Computed values

formula	case	functional	remark	isotropic ²⁷Al HFCC [MHz]	axial part b of the aluminum-27 hyperfine interaction (A∥ = A$_{iso}$ + 2b) [MHz]
AlN	substitutional gallium on the aluminum site adjacent to substitutional hafnium on the aluminum site, charge 0, spin 1/2, about C1 symmetry, nucleus: Al with 4 N at 1.87 to 1.90 Å, 5.33 Å from the atom with the most spin	r2SCAN on HSE06 geometries	the isotropic part lacks core polarization	27.6	1.28
theta-Al$_2$O$_3$	substitutional silicon on the aluminum site, charge 0, spin 1/2, on the Al site with 4 O at a mean 1.77 Å, about C1 symmetry, nucleus: Al with 6 O at 1.86 to 2.00 Å, 3.29 Å from the atom with the most spin	PBEsol on HSE06 geometries	this charge is never the stable one; the isotropic part lacks core polarization	62.0	2.03